Simulation summary

Task: estimate the PBEsol on HSE06 geometries result for P on Si's site next to interstitial O in 4H-SiC (P63mc) (4H polytype, charge 0, spin 1/2, on the hexagonal site of Si, about Cs symmetry, nucleus: Si with 4 C at 1.84 to 1.88 Å, 2.75 Å from the atom with the most spin) (remark: this charge is never the stable one; the isotropic part lacks core polarization).
Answer: ²⁹Si a_iso -16.3 MHz and A_dip(²⁹Si) (A∥ = A_iso + 2A_dip) -0.70 MHz

Task: estimate the PBEsol on HSE06 geometries result for an Al substitutional complexed with an Au substitutional in silicon (charge +1, spin 1/2, about Cs symmetry, nucleus: Si with 3 Si at 2.34 to 2.36 Å and 1 Al at 2.42 Å, 6.13 Å from the atom with the most spin) (remark: the isotropic part lacks core polarization).
Answer: ²⁹Si a_iso -14.4 MHz and A_dip(²⁹Si) (A∥ = A_iso + 2A_dip) -5.50 MHz

Q: What does DD-PBE0 on HSE06 geometries give for an O-for-N substitution complexed with an O interstitial in β-silicon nitride (charge 0, spin 1/2, on the N site with 3 Si at a mean 1.73 Å, about Cs symmetry, nucleus: Si with 1 O at 1.64 Å and 3 N at 1.71 to 1.73 Å, part of the defect, 1.64 Å from the atom with the most spin) (remark: the isotropic part lacks core polarization)?
A: The ²⁹Si a_iso is 20.0 MHz and the A_dip(²⁹Si) (A∥ = A_iso + 2A_dip) is -0.68 MHz.

Q: What does HSE give for an As-for-Si substitution complexed with a Si vacancy in quartz (silicon dioxide) (P3_221) (charge 0, spin 1/2, about C1 symmetry, nucleus: Si with 4 O at 1.60 to 1.61 Å, 4.13 Å from the atom with the most spin) (remark: the isotropic part lacks core polarization)?
A: The ²⁹Si a_iso is -0.61 MHz and the A_dip(²⁹Si) (A∥ = A_iso + 2A_dip) is -0.25 MHz.